First-principles data

With HSE, we obtain for a substitutional C impurity at the P site in GaAl$_{3}$P$_{4}$ (P-43m, cubic) (chemically ordered alloy) a minimum C–Al interatomic distance in charge state -1 of 2.00 Å and a carbon displacement from the lattice site in the -1 charge state of 0.02 Å.